Computed values

Crystal, System, Functional, Remark, Result
wurtzite AlN with zirconium substituted on 6.25% of cation sites and a compensating cation-vacancy concentration of 2.08% of cation sites, "(0001) thin film under +1% biaxial strain, one quasirandom Al44Zr3N48 supercell", r2SCAN+rVV10, not checked against measurements, static permittivity perpendicular to c (at fixed strain) 8.51; static permittivity along c (at fixed strain) 11.83
gaseous B(CH2SiMe3)Cl2, name: dichloro(trimethylsilylmethyl)borane, ωB97X-D3(BJ), -, B-C distance (center to ligand) 1.534 Å; B-Cl distance (center to ligand) 1.760 Å; C-B-Cl angle 122 degrees; Cl-B-Cl angle 117 degrees